{"formula": "Ni7Si", "sg": "Fm-3m", "xc": "SevenNet-l3i5 (machine-learned potential)", "compression modulus [GPa]": 183}
{"formula": "YFeB", "sg": "P4/nmm", "xc": "PET-OMat-S (machine-learned potential)", "compression modulus [GPa]": 69}
{"formula": "Ca4PS2Cl", "sg": "I4/mmm", "xc": "GGA-PBEsol", "compression modulus [GPa]": 53}
{"formula": "Ir7Co", "sg": "Fm-3m", "xc": "SevenNet-l3i5 (machine-learned potential)", "compression modulus [GPa]": 328}